HSE06 gives Pb2Cd2S3Te (Pm, #6) (+1.5% uniaxial strain along [010]) a volume per atom of 31 Å^3/atom.
HSEsol gives TiMo3N4 (P-6m2) a density of states within about 0.2 eV of the Fermi energy of 0.317 states/eV per atom.
MACE-MPA-0 (machine-learned potential) gives NiAg4Sn (C2/m, #12) (remark: doubtful: it relaxed to a cell whose proportions differ from the given one's by over 8%) a bulk modulus B0 of 81 GPa.
LDA predicts that WSSe (P-3m1, #164) (-0.8% biaxial strain in the (0001) plane) has a strain energy per atom of 2.164 meV atom⁻¹ and an average in-plane normal stress (+ tensile, − compressive) of -2.274 GPa.
PET-OMat-S+D3(BJ) (machine-learned potential) predicts that In2Sb2S3Se3 (R3m, #160) (-2% biaxial strain in the (0001) plane) has a min. optical phonon freq. at Γ (imag. as negative) of 22.52 cm⁻¹.
PBEsol predicts that ZrTiZn4 (F-43m, #216) has a min. optical phonon freq. at Γ (imag. as negative) of 104.0 cm⁻¹.
r2SCAN gives SnMo3Se8 (R-3, #148) a density of states within about 0.4 eV of the Fermi energy of 0.305 states/eV per atom, a spin polarization near the Fermi level of -1.42 % and a maximum site-projected spin moment of 1.737 μ_B.
r2SCAN+D3(BJ) predicts that SbI3Br2Cl6 (P-1, #2) has a computed Eg^dir of 1.387 eV.
HSE03 gives HfNbZnIn (P4mm, #99) a bulk modulus B0 of 123 GPa.
HSE06+BSE predicts that Sc2CaSnO6 (R3, #146) has a binding energy of the lowest zero-momentum exciton of 0.619 eV, an excitation energy of the lowest-lying bright excitonic state of 4.852 eV and a n(589 nm) with excitonic effects of 2.066.
r2SCAN gives CaGeTe2 (R-3m, #166) (at 3 GPa) a min. optical phonon freq. at Γ (imag. as negative) of 69.31 cm⁻¹, a mean electronic dielectric constant ε∞ of 12.40 and a static refractive index n(0) averaged over directions of 3.522.
PET-OMAD-S (machine-learned potential) predicts that In4AlPSb4 (I-4m2, #119) has a volume per atom of 31 Å^3/atom.
r2SCAN gives Pb2Si3 (C2/m, #12) a computed energy band gap of 0.0 eV.
SevenNet-l3i5 (machine-learned potential) gives Rh2In2Sn (P-3m1, #164) (remark: without LO-TO splitting) a maximum zone-center phonon frequency (no LO-TO splitting) of 166 cm⁻¹.
PBEsol gives K2ThCu2S4 (C2/m, #12) (+1% biaxial strain in the (100) plane) a min. optical phonon freq. at Γ (imag. as negative) of 68.48 cm⁻¹.
PBEsol gives ZnCd2Al2Se6 (P1, #1) a longitudinal sound speed in the polycrystalline material of 3.565 km/s, a shear sound speed (polycrystalline) of 1.914 km/s and a θD from elastic constants of 215.5 K.
PBEsol predicts that Ag6N2O6SeS (R3, #146) has a min. optical phonon freq. at Γ (imag. as negative) of 46.63 cm⁻¹.
r2SCAN gives BaZrPb2O6 (P4mm, #99) a heat of formation of -2.3 eV per atom.
optB88-vdW predicts that Hf3GeSn2 (P3m1) has a density of states within about 0.2 eV of the Fermi energy of 0.593 states/eV per atom.
r2SCAN gives RbBaAs (P4/nmm, #129) a computed Eg^dir of 1.082 eV.
r2SCAN gives VIr (I41/amd, #141) a resistivity ρ at 300 K of 32 micro-ohm cm.
r2SCAN gives Li2HgPbTe4 (I-42m, #121) (remark: doubtful: the gap is so narrow that the bands may be inverted) a mh* (harmonic average over directions) of 0.146 m₀.
r2SCAN gives GeCu2O4 (Fddd, #70) (+2% biaxial strain in the (110) plane, other dimensions held) a computed Eg^dir of 1.511 eV.
HSE06 gives HfZrSbN (P-6m2, #187) (remark: doubtful: it includes the strain energy of another functional's geometry) a heat of formation of -1.1 eV per atom.
HSE06 predicts that K6Hg3O (C2/m, #12) (at 2 GPa) has a volume per atom of 33 Å^3/atom.
MEAM (force field) predicts that rock salt titanium carbide (Fm-3m, #225) (+2% uniaxial strain along [111]) has a min. optical phonon freq. at Γ (imag. as negative) of 689.7 cm⁻¹.
PBEsol gives NaHg2GaS4 (I-42m) (on the lattice of AgHg2GaS4) a computed energy band gap of 0.9 eV.
PET-OMat-S (machine-learned potential) predicts that ScAgTe2 (P3m1, #156) has a volume per atom of 30 Å^3/atom.
PET-MAD-S 1.6 (machine-learned potential) predicts that FrRb2TaO4 (I-42m, #121) (+2% biaxial strain in the (001) plane) has a strain energy per atom of 2.526 meV atom⁻¹ and an average in-plane normal stress (+ tensile, − compressive) of 0.938 GPa.
HISS predicts that BaScP (P4/nmm, #129) has a computed energy band gap of 0.0 eV.
WC gives RbLi2As (R-3m, #166) (on the lattice of RbLi2Sb) a computed Eg^dir of 0.406 eV.
HSE06 gives Mg4IrCu (I422, #97) a heat of formation of -0.3 eV per atom.